When LuSi (Cmcm) is measured, a = 4.15, c = 3.75 Å (on the paper's own axes). With DFT-r2SCAN, we obtain for LuSi (space group Cmcm) (axes c < a < b) a lattice parameter a of 4.135 Å, a b-axis length of 10.232 Å and a cell parameter along the c axis of 3.748 Å. Calculations on interstitial Hf diffusion in diamond cubic elemental silicon (path: the lowest for long-range travel, charge +1) with DFT-r2SCAN (remark: a change of spin could lower the barrier; this method missed its lab check) yield a lowest eigenvalue of the saddle-point elastic dipole tensor relative to the orientation-averaged ground state (positive for lattice expansion) of -2.5 eV, a middle principal value of the elastic dipole difference between the transition state and the orientational average of the ground state, positive for expansion of 9.8 eV and a largest eigenvalue of ΔPij = Pij(saddle) − ⟨Pij(ground state)⟩ averaged over orientations (positive for lattice expansion) of 9.8 eV. Calculations on an ordered monolayer of the phosphonic acid C8H19O3P (R-PO(OH)2 → RPO3H* + H*, R = octyl, H* on a surface anion) on bare monoclinic WO3(001) substrate (1.84 molecules/nm², 1 per cell) with rev-vdW-DF2 (remark: not checked against measurements; protons moved, so the layer isn't quite the equation's product) yield a SAM formation energy per molecule vs the unfunctionalized surface and gas-phase precursor (negative if exothermic) of -2.54 eV and a grafting energy per unit area from the vapour onto the ungrafted surface (negative = favourable) of -4.7 eV/nm². With LAK with a full core hole on r2SCAN geometries, we obtain for an O atom (neighbours Ga at 1.84 Å (which has 5 O), In at 2.08 Å (6 O), In at 2.14 Å (6 O)) in amorphous phase of In-Ga-Zn-O with 3:1:1 cation stoichiometry (defect-free, melt-quenched sample 1, broadened by 1 eV, energy scale aligned to the experimental peak of ZnO) (remark: such values missed their lab check; a learned potential made the glass) an oxygen K-edge photoabsorption onset (defined by σ reaching 0.25 Mb) of 531.98 eV, an absorption-weighted mean photon energy ⟨E⟩ at the O K edge from 528 to 548 eV of 538.41 eV, an oxygen K-edge absorption peak energy (1st of 2 peaks) of 534.6 eV and an O K-edge absorption peak energy (2nd of 2 peaks) of 537.5 eV. Calculations on the close-packed A-step edge (square microfacet) on the (111) face of cubic aluminium (space group Fm-3m, #225) (one atomic layer in height, derived from (335) without reconstruction, steps separated by terraces of width 9.0 Å) with LDA on rescaled PBEsol geometries (remark: such dipoles came out smaller than the few measured ones) yield a step dipole moment per repeat unit (positive when it reduces the work function) of -0.062 D. With optB88-vdW//rev-vdW-DF2, we obtain for the reaction HfN* → Hf* + N* on Hf/N-terminated HfN(100) (remark: the same calculation in rev-vdW-DF2 missed its lab check; the program warned about an electronic state) a barrier height from the adsorbed reactant to the transition state of 3.12 eV. With RPBE on r2SCAN geometries, we obtain for the point defect Cu_Al in tetragonal titanium trialuminide (space group I4/mmm, #139) (most favorable crystallographically distinct site) (remark: not checked against measurements) a heat of solution of copper (references: bulk Cu and bulk Al) of 0.66 eV. Calculations on the point defect La_C in cubic carbon (space group Fd-3m, #227) with DFT-HSE06 (remark: not converged with the cell's size; less sure for a partly filled d or f shell; a charge may not be stable; the host's gap may be too narrow; not checked against measurements) yield a (2+/+) double donor level above the valence band of 0.03 eV and a (2+/+) double donor level below the conduction band of 5.26 eV.